Simulation summary

Calculations on TlCaBr3 [Cmcm] with r2SCAN+rVV10 yield a density ρ of 5.06 g/cm^3, an E_compound − E_competing phases of -22 meV atom⁻¹ and a cohesive energy of 3.58 eV atom⁻¹.
With r2SCAN+rVV10, we obtain for Dy5Bi4Te [I4/m] a density ρ of 9.73 g/cm^3, an E_compound − E_competing phases of 0 meV atom⁻¹ and a density of states at the Fermi level of 0.22 per eV per atom.
With DFT-r2SCAN, we obtain for Zr36Co [P-6m2] (no spin) a density ρ of 6.45 g/cm^3, a cohesive energy of 5.61 eV atom⁻¹ and a density of states at the Fermi level of 0.826 per eV per atom.
With DFT-r2SCAN, we obtain for Th3Co2Si3 [Cmcm] a density ρ of 9.14 g/cm^3, an E_compound − E_competing phases of 38 meV atom⁻¹, a cohesive energy of 5.82 eV atom⁻¹ and a density of states at the Fermi level of 0.75 per eV per atom.